DFT results

[r2SCAN+rVV10] CaCN2(01-12)/KCl(100) interface: ideal work of separation = 0.281 J/m^2, minimum interfacial distance = 2.87 Å, interface dipole Δ = 0.635 eV
[r2SCAN+rVV10] Si2N2O(110)/GaP(110) interface: ideal work of separation = 0.952 J/m^2, minimum interfacial distance = 1.76 Å, interface dipole Δ = 0.232 eV